{"formula": "gas-phase reaction [GeMe2]2 → 2 GeMe2", "xc": "PBE0-D3(BJ)", "remark": "not checked against measurements; a structure keeps a stray imaginary mode", "dissociation enthalpy at 298 K [kJ/mol]": 167.3, "reaction entropy at 298 K and 1 bar [J/(mol K)]": 173}
{"formula": "gaseous Nb(SH)2⁻", "case": "quintet, anion of: bis(sulfanyl)niobium", "xc": "ωB97X-D3(BJ)", "remark": "a ground state's spin is unsure", "zero-point energy [eV]": 0.458, "lowest harmonic wavenumber [cm-1]": 47, "highest harmonic wavenumber [cm-1]": 2674}